At the DD-r2SCAN level, Si on C's site next to interstitial H in 4H-SiC (P63mc) (on the quasi-cubic site of C, net spin 0 μB at charge +1 and 1 μB at charge 0, in a metastable form at charge 0) (remark: one charge is never the lowest (negative U); such values missed their lab check) shows a PL FWHM (0 K, hole capture, initial charge 0) of 0.59 eV. At the DFT (r2SCAN) level, the Sc–Cu complex ($\mathrm{Sc_{Hf}}$–$\mathrm{Cu_{i}}$) in monoclinic hafnia (μ$_{tot}$(q = +2) = 0 μB, μ$_{tot}$(q = +1) = 1 μB) (remark: such values missed their lab check) shows an emission FWHM at 0 K for electron capture in charge state +2 of 0.55 eV.